1. Zn2SeTe (R3m), R3m order with 12% unlike pairs: r²SCAN energy per atom referenced to the R3m-ordered phase with 25% unlike pairs -0.786 meV atom⁻¹
2. Mg2Hg2ZnTe5 (R3m), R3m order with 12% unlike pairs: HSE06 (remark: doubtful: it includes the strain energy of another functional's geometry) energy per atom referenced to the R3m-ordered phase with 25% unlike pairs 1.678 meV atom⁻¹
3. Hg2SSe (R3m), R3m order with 50% unlike pairs: Stillinger-Weber (force field) energy per atom referenced to the R3m-ordered phase with 25% unlike pairs 0.006 meV atom⁻¹